[PBEsol] In4GaN5 (Imm2, orthorhombic), neutral hydrogen interstitial, 30-atom simulation cell: calculated HOMO-LUMO energy gap ΔE_HL = 0.000 eV
[DD-RSH-CAM] TlNbOF4 (C2, monoclinic), substitutional germanium on the niobium site, substituted fraction x = 1/4: calculated HOMO-LUMO energy gap ΔE_HL = 5.651 eV, total spin moment m_s of the cell = 1 Bohr magnetons, largest on-site spin moment = 0.881 Bohr magnetons
[LDA] Ge5Si7 (Pm, monoclinic), neutral silicon-site vacancy (site 6 of 7), 24-atom simulation cell: calculated HOMO-LUMO energy gap ΔE_HL = 0.000 eV
[PBEsol+D3] BaSrAg2P2 (P-3m1, trigonal), substitutional tellurium on the phosphorus site, substituted fraction x = 1/8: calculated HOMO-LUMO energy gap ΔE_HL = 0.000 eV
[MS1] Mn2CoAl (F-43m, cubic), substitutional indium on the aluminum site, substituted fraction x = 1/8: calculated HOMO-LUMO energy gap ΔE_HL = 0.000 eV
[AM05] Cu2ZnSnS4 (I-4), Y substituting for Sn, 1 in 4: calculated HOMO-LUMO energy gap ΔE_HL = 0.000 eV
[rev-vdW-DF2] In8As7Sb (I-42m, tetragonal), neutral arsenic-site vacancy (site 2 of 3), 32-atom simulation cell: calculated HOMO-LUMO energy gap ΔE_HL = 0.000 eV
[DD-RSH-CAM] Al4P2AsSb (I-4, tetragonal), substitutional silicon on the phosphorus site (site 1 of 2), substituted fraction x = 1/8: calculated HOMO-LUMO energy gap ΔE_HL = 0.000 eV, largest on-site spin moment = 0.173 Bohr magnetons
[HSE06] MgCd2Se3 (P1, triclinic), substitutional bismuth on the selenium site (site 1 of 6), substituted fraction x = 1/12: calculated HOMO-LUMO energy gap ΔE_HL = 0.000 eV, largest on-site spin moment = 0.331 Bohr magnetons
[PBEsol] Ga2AlAs2Sb (P3m1), Si substituting for As (site 1 of 4), 1 in 12: calculated HOMO-LUMO energy gap ΔE_HL = 0.000 eV
[HSE06] TaNbAsP (Pc), Zr substituting for Ta (site 1 of 2), 1 in 8: calculated HOMO-LUMO energy gap ΔE_HL = 0.000 eV
[HSE06] BaAl2Ti2O8 (P-3), neutral Ti vacancy, 26-atom cell: calculated HOMO-LUMO energy gap ΔE_HL = 2.435 eV, total spin moment m_s of the cell = 4 Bohr magnetons, largest on-site spin moment = 0.809 Bohr magnetons
[HSE06] BiInO3 (R3c, rhombohedral), substitutional germanium on the bismuth site, substituted fraction x = 1/8: calculated HOMO-LUMO energy gap ΔE_HL = 2.022 eV, total spin moment m_s of the cell = 1 Bohr magnetons, largest on-site spin moment = 0.190 Bohr magnetons
[r2SCANh] 15R-SiC, substitutional molybdenum on the silicon site (site 5 of 5), 5% Mo substitution: calculated HOMO-LUMO energy gap ΔE_HL = 0.992 eV, total spin moment m_s of the cell = 2 Bohr magnetons, largest on-site spin moment = 1.114 Bohr magnetons
[DD-RSH-CAM] CaV2O5 (Pmmn, orthorhombic): calculated HOMO-LUMO energy gap ΔE_HL = 4.931 eV, largest on-site spin moment = 0.823 Bohr magnetons
[LDA] MgBi4O8 (P-1): calculated HOMO-LUMO energy gap ΔE_HL = 0.245 eV